- hexagonal CoS: PBEsol+SOC D(E) averaged from about 0.4 eV below to about 0.4 eV above E_F 0.838 states/eV per atom
- Sc2Co5NiB4 (Cmmm, No. 65): hybrid DFT (HSE06) D(E) averaged from about 0.4 eV below to about 0.4 eV above E_F 0.269 states/eV per atom, highest zone-center phonon frequency of the computed cell 771.6 cm^-1
- LuB (P21/m): r2SCAN+D3(BJ) D(E) averaged from about 0.4 eV below to about 0.4 eV above E_F 0.533 states/eV per atom
- LaEuPd6Au4 (Immm, No. 71): hybrid DFT (HSE06) D(E) averaged from about 0.4 eV below to about 0.4 eV above E_F 0.303 states/eV per atom, near-E_F spin polarization 10.96 %, largest atomic spin magnetic moment 6.952 Bohr magnetons
- ZrAgAl (Amm2, No. 38): mBEEF D(E) averaged from about 0.4 eV below to about 0.4 eV above E_F 0.637 states/eV per atom
- AgPS (Pnma, No. 62): DFT-PBEsol D(E) averaged from about 0.4 eV below to about 0.4 eV above E_F 0.072 states/eV per atom, arithmetic mean of the Voigt and Reuss shear moduli 21.00 GPa, isotropic Young's modulus in the Voigt–Reuss–Hill (VRH) scheme 57.00 GPa, Poisson's ratio ν_H in the Hill approximation 0.357, polycrystalline longitudinal sound velocity 4.480 km/s, polycrystalline shear wave velocity 2.111 km/s
- Y2TiAl9 (P-3m1, No. 164): DFT (LDA) D(E) averaged from about 0.4 eV below to about 0.4 eV above E_F 0.329 states/eV per atom, mixing energy relative to YAl3 and TiAl3 in the Pm-3m structure 20.19 meV/atom
- HfTi2V6Mn3 (Immm), -1.2% biaxial strain in the (001) plane: BEEF-vdW D(E) averaged from about 0.4 eV below to about 0.4 eV above E_F 1.055 states/eV per atom
- Cs2RbNi3H9 (R-3m, No. 166): DFT (LDA) D(E) averaged from about 0.4 eV below to about 0.4 eV above E_F 0.249 states/eV per atom
- Ti4AlAg3 (I4/mmm): DFT (r2SCAN) D(E) averaged from about 0.4 eV below to about 0.4 eV above E_F 1.129 states/eV per atom, highest zone-center phonon frequency of the computed cell 306.7 cm^-1, mixing energy relative to TiAl and TiAg in the P4/mmm structure 4.961 meV/atom
- Y2ZnGa (Immm): hybrid DFT (HSE06) D(E) averaged from about 0.4 eV below to about 0.4 eV above E_F 0.483 states/eV per atom
- Y6Zn3AlGa2 (Immm, No. 71), +3.6% [001] uniaxial strain, lateral dimensions fixed: hybrid DFT (HSE06) D(E) averaged from about 0.4 eV below to about 0.4 eV above E_F 0.486 states/eV per atom, energy relative to the unstrained structure 11.86 meV/atom, uniaxial stress (tension positive) 4.420 GPa
- NbReMo2Se8 (Pmm2, No. 25): DFT (LDA) D(E) averaged from about 0.4 eV below to about 0.4 eV above E_F 0.441 states/eV per atom
- Pd4Cu2InSn (Cmmm, No. 65): DFT (r2SCAN) D(E) averaged from about 0.4 eV below to about 0.4 eV above E_F 0.312 states/eV per atom, highest zone-center phonon frequency of the computed cell 211.1 cm^-1, mixing energy relative to Pd2CuIn and Pd2CuSn in the I4/mmm structure -4.348 meV/atom
- Ti3NbCo4Ni2Al2 (Cm, No. 8): DFT (r2SCAN) D(E) averaged from about 0.4 eV below to about 0.4 eV above E_F 0.776 states/eV per atom, highest zone-center phonon frequency of the computed cell 346.3 cm^-1
- Cu3CdZn2O6 (P3m1, No. 156): DFT (r2SCAN) D(E) averaged from about 0.4 eV below to about 0.4 eV above E_F 0.453 states/eV per atom, near-E_F spin polarization -69.32 %, largest atomic spin magnetic moment 0.649 Bohr magnetons